Calculated properties

Crystal  System  Functional  Remark  Singlet–triplet electronic energy gap (E_S − E_T) [eV]
gaseous Ta(NtBu)H2⁻  triplet, anion of: (tert-butylimido)dihydridotantalum  PBE0-D3(BJ)//ωB97X-D3(BJ)  the singlet is spin-contaminated, so the true gap may differ much; a ground state's spin is unsure  0.09
gaseous V(O)Me2⁻  triplet, anion of: dimethyloxovanadium  ωB97M-V//ωB97X-D3(BJ)  the singlet is spin-contaminated, so the true gap is probably about twice this  0.33
gaseous PtI2  name: platinum diiodide  PBE0-D3(BJ)//ωB97X-D3(BJ)  the singlet is spin-contaminated, so the true gap is probably about twice this  0.21
gaseous IrOF4⁻  triplet, anion of: tetrafluorooxoiridium  PBE0-D3(BJ)//ωB97X-D3(BJ)  the singlet is spin-contaminated, so the true gap is probably about twice this  0.29